Simulation summary

Within DFT (PBEsol), N3 Nb2 Zr1 in P-3m1 (at 8 GPa) is found to have a lattice constant a of 3.111 Å, a lattice constant c of 7.601 Å, a density of 8.314 g/cm³, a mean distance to the nearest neighbour of 2.190 Å, a shortest distance from Nb to its first shell of neighbours of 2.181 Å and a longest distance from Nb to its first shell of neighbours of 2.182 Å.
Within DFT (PBE), Al2 As2 Bi1 In2 Sb1 in Pmm2 (-3% uniaxial strain along [010]) is found to have an energy relative to the unstrained cell of 5.279 meV/atom and a uniaxial stress, positive in tension of -1.980 GPa.
O2 Si1 in I41/amd was studied in DFT-LDA (remark: doubtful: it includes the strain energy of another functional's geometry), where its energy relative to the Pccn structure equals -45.08 meV/atom.
Within DFT (PBEsol), Hf2 Nb1 O6 in P-3m1 (+1.5% uniaxial strain along [1-100]) is found to have a mean transverse strain of -0.569 %.